Calculated properties

With HSE, we obtain for orthorhombic NaPrMn<sub>2</sub>O<sub>6</sub> [Pmn2<sub>1</sub>, orthorhombic] (remark: 4f levels left out) a computed minimum direct band gap of 2.36 eV. With r2SCAN+U, we obtain for monoclinic double perovskite Sr<sub>2</sub>CrSbO<sub>6</sub> [C2/m, monoclinic] a computed minimum direct band gap of 2.09 eV. With HSEsol, we obtain for hexagonal CsAg<sub>3</sub>S<sub>2</sub> [P6<sub>3</sub>/mmc, hexagonal] a computed minimum direct band gap of 2.36 eV, a calculated density of 4.16 g/cm³ and an energy above the convex hull of competing phases of 37 meV per atom. Calculations on tetragonal Lu<sub>2</sub>ZrWO<sub>8</sub> [I-42m, tetragonal] with HSE yield a computed minimum direct band gap of 4.42 eV. Calculations on rhombohedral RbIrSe<sub>2</sub> [R-3m, rhombohedral] with GGA-PBE yield a computed minimum direct band gap of 1.08 eV. Calculations on cubic FrCsTe [F-43m, cubic] with HSE yield a computed minimum direct band gap of 2.87 eV. With r2SCAN+U+rVV10, we obtain for monoclinic Fe<sub>2</sub>ReCl<sub>10</sub> [C2/m, monoclinic] a computed minimum direct band gap of 0.21 eV. Calculations on monoclinic Ba<sub>2</sub>CaPoO<sub>6</sub> [C2/m, monoclinic] with r2SCANh yield a computed minimum direct band gap of 3.34 eV, a computed fundamental gap including spin–orbit effects of 3.33 eV, a calculated density of 6.56 g/cm³ and an energy above the convex hull of competing phases of -79 meV per atom.